According to CHGNet 0.3.0 (machine-learned potential), MnFe2Ni intermetallic in P4/mmm, no. 123 (-1% uniaxial strain parallel to [001]) has a mean atomic volume of 10.6 Å3/atom.
According to PBEsol, YNb intermetallic in P-6m2, no. 187 has a density of states at the Fermi level of 1.173 states/eV per atom, an average band velocity magnitude at E_F of 2.866 10⁵ m/s, a Hill shear modulus of 21.31 GPa, an E_Hill of 59.13 GPa, a second-order elastic constant C11 of 107.6 GPa and a second-order elastic constant C12 of 81.82 GPa.
According to PET-OMat-S+D3(BJ) (machine-learned potential), WSSe in P-6m2, no. 187 has a mean atomic volume of 18.7 Å3/atom.
At the MACE-MPA-0+D3(BJ) (machine-learned potential) level, Ti2N2ClBr in Pmm2, no. 25 shows a formation energy per atom of -1.64 eV/atom.